Simulation summary

crystal	space group	functional	remark	result
FeB-type MnB	Pnma	r2SCAN	-	density of states within about 0.2 eV of the Fermi level 0.215 states/eV per atom; spin polarisation near the Fermi level -20.17 %; largest spin moment on one atom 2.226 μB
Mn2GaGe	I4mm	WC	doubtful: the result may owe much to the strain of another method's geometry	density of states within about 0.2 eV of the Fermi level 0.926 states/eV per atom; mean Fermi velocity 2.512 10⁵ m/s; spin polarisation near the Fermi level -21.03 %; largest spin moment on one atom 2.805 μB